Simulation summary

- W substituting for Si at the coincidence interface of C54 TiSi2(001) with Si-terminated 3C-SiC(111), in place of Si, 1.3 Å from the interface plane, 0.59 nm² per solute atom, 3:7 surface-cell supercell match, 10.7° in-plane twist, strain of 1.6% and 1% applied to SiC, a < b < c: r²SCAN (remark: not checked against measurements; an idealized interface, with no sites tried inside the SiC) segregation energy from a substitutional site in bulk TiSi2 (negative if bound) -1.87 eV
- Co substituting for Ti at the coincidence interface of C54 TiSi2(001) with Ti-terminated TiN(111), one solute atom in 1.38 nm², cells matched 7:19 at the surfaces, in-plane twist 4.2°, TiN strains -3.1% and -3.6%, abc setting ordered shortest to longest: PBEsol (remark: not checked against measurements; an idealized interface, with no sites tried inside the TiN; the host has moments that may be an artifact; the interface was relaxed in a higher electronic state) segregation energy from a substitutional site in bulk TiSi2 (negative if bound) (most stable site) -1.67 eV